According to LDA, an α-In2Se3-type monolayer of In2S3 (in a form with sixfold metals and the middle anion moved towards a lower metal, on its own relaxed lattice) (remark: not checked against measurements) has a total-energy difference E − E(polar) of -72.94 meV per 5-atom cell.
According to r²SCAN, an α-In2Se3-type Ga2S3 monolayer (at +4% biaxial strain, in a form with sixfold metals and the middle anion moved towards a lower metal, on the polar form's lattice) (remark: not checked against measurements) has a total-energy difference E − E(polar) of 0.67 meV per 5-atom cell.
At the LDA level, single-layer In2Se3 (α-In2Se3 prototype) (at -4% biaxial strain, in a form with sixfold metals and the middle anion centred (AbCaB), on the polar form's lattice) (remark: not checked against measurements) shows a total-energy difference E − E(polar) of -96.74 meV per 5-atom cell.
According to r²SCAN, an α-In2Se3-type Ga2Se3 monolayer (in a form with sixfold metals and the middle anion moved along a lattice vector, on its own relaxed lattice) (remark: not checked against measurements) has a total-energy difference E − E(polar) of 4.65 meV per 5-atom cell.